Q: What does DFT-HSE06 give for near-interface P_Si in the SiO2/Si3N4 system (0.9 Å from interface 2 in a-SiO2, coordinated by 1 N and 3 O) (remark: one site in one model; this method missed its lab check; includes rebonding)?
A: The ΔQ (+1/-1) is 10.3 amu^½ Å.

Q: What does DD-PBE0 on HSE06 geometries give for a N dopant on an O site paired with a Cl dopant on an O site in monoclinic ZrO2 in P2_1/c (charge +1, spin 1/2, on the O site with 3 Zr at a mean 2.09 Å and the O site with 3 Zr at a mean 2.09 Å, about C1 symmetry, nucleus: Zr with 5 O at 2.05 to 2.19 Å, 1 N at 2.23 Å and 1 Cl at 2.45 Å, 2.23 Å from the atom with the most spin) (remark: this charge is never the stable one; the isotropic part lacks core polarization)?
A: The b(⁹¹Zr) (axial hf coupling, A∥ = a + 2b) is 0.50 MHz.

Task: estimate the PBEsol on HSE06 geometries result for a La vacancy paired with a N dopant on an O site in hexagonal La2O3 (charge -3, spin 1/2, on the O site with 6 La at a mean 2.73 Å, about C1 symmetry, nucleus: O with 4 La at 2.36 to 2.40 Å, 3.0 Å from the atom with the most spin).
Answer: ¹⁷O Fermi contact term 0.09 MHz, ¹⁷O anisotropic hfi parameter (A∥ − a)/2 -1.08 MHz, e²qQ/h for ¹⁷O 0.33 MHz and atomic spin population (Voronoi partitioning) 0.006 electrons

Task: estimate the PBE0-D3(BJ)//ωB97X-D3(BJ) result for the gas-phase protolysis TiCpCl3 + CH3OH → Ti(CH3O)Cl3 + CpH (remark: the same calculation in ωB97M-V missed its lab check on activation energies; part of the path wasn't followed, so the barrier may be higher).
Answer: ΔH‡(298 K) relative to separated reactants on the singlet surface 91.2 kJ mol⁻¹